RPBE-D3//r2SCAN+rVV10 gives AlMe2Cl adsorbed on bare monoclinic HfO2(-111) (coverage 0.76 per nm², intact) (remark: not checked against measurements) an adsorption energy (against half a free [AlMe2Cl]2 molecule) of -1.74 eV. BEEF-vdW on rescaled rev-vdW-DF2 geometries predicts that atomic P on the Si-terminated C54-TiSi2(111) surface (axes a < b < c, 1.5 P atoms/nm², most stable site) (remark: the same calculation in rev-vdW-DF2 missed its lab check on pure metals; the clean surface is partly reconstructed) has an adsorption energy (P taken from gaseous PH3 minus 3/2 H2, negative if exothermic) of -0.77 eV. HSE06-D3(BJ)//r2SCAN+rVV10 predicts that the reaction GaCH3(g) → GaCH3* (adsorption of a growth species) on H-covered InP(001)-2×2 (one H on each dimer, 1.39 nm² cell) (remark: not checked against measurements) has an adsorption energy (negative if bound) of -0.96 eV. rev-vdW-DF2 predicts that Si/Cu(111) (2.0 Si atoms per nm², energetically preferred site) (remark: this method missed its lab check on pure metals) has an adsorption energy (Si taken from solid Si, negative if exothermic) of 0.63 eV. HSE06-D3//r2SCAN+rVV10 gives adsorbed AlCl3 on β-Si3N4(10-10) with surface densities of 4.5 nm⁻² NH2 and 4.5 nm⁻² NH (not dissociated, surface concentration 0.76E14 cm-2) (remark: not checked against measurements) an adsorption energy (against half a free Al2Cl6 molecule) of -2.18 eV. ωB97M-V//r2SCAN+rVV10 predicts that AlMe2Cl adsorbed on Ge(100)-(2×1), with one SH and one H on each dimer, and every SH on the same side of the row (not dissociated, surface concentration 0.78E14 cm-2) (remark: not checked against measurements) has an adsorption energy (against half a free [AlMe2Cl]2 molecule) of -0.29 eV. r2SCAN+rVV10 predicts that AlMe3 adsorbed on bare wurtzite ZnO(10-10) (not dissociated, surface concentration 0.75E14 cm-2) (remark: not checked against measurements; at best metastable, as a reacted form is lower in r2SCAN+rVV10) has an adsorption energy (against half a free Al2Me6 molecule) of -1.93 eV. RPBE-D3(0) on r2SCAN+rVV10 geometries predicts that a single CO molecule on freestanding graphene with a pore formed by removing one six-carbon ring and substituting N for the 6 edge atoms (remark: r2SCAN+rVV10 missed its lab check on the few such cases measured) has an adsorption energy (in its physisorption well, negative if bound) of -0.191 eV. HSE06-D3//r2SCAN+rVV10 gives BH3 on clean Si(100)-p(2×2) with buckled dimers (not dissociated, surface concentration 0.85E14 cm-2) (remark: the same calculation in r2SCAN+rVV10 missed its lab check; partly dissociated, with a bond stretched by over 18%) an adsorption energy (against half a free B2H6 molecule) of -1.06 eV. HSE06-D3//r2SCAN+rVV10 predicts that AlMe3 adsorbed on GaN(10-10), with one NH2 on each top Ga and one H on each top N (not dissociated, surface concentration 1.01E14 cm-2) (remark: not checked against measurements) has an adsorption energy (against half a free Al2Me6 molecule) of -1.10 eV. RPBE on rescaled rev-vdW-DF2 geometries predicts that the phosphorus atom adsorbed on the Al termination of RuAl(100) (1.4 P atoms per nm², energetically preferred site) (remark: the same calculation in rev-vdW-DF2 missed its lab check on pure metals) has an adsorption energy (P taken from gaseous PH3 minus 3/2 H2, negative if exothermic) of -1.06 eV. HSE06-D3//r2SCAN+rVV10 gives AlMe2Cl adsorbed on amorphous Al2O3 with 7.2 OH per nm² (not dissociated, surface concentration 0.90E14 cm-2) (remark: not checked against measurements; one small patch, and a learned potential made the glass; the surface is metastable, as it has a lower form; a bond of the surface opens) an adsorption energy (against half a free [AlMe2Cl]2 molecule) of -1.62 eV.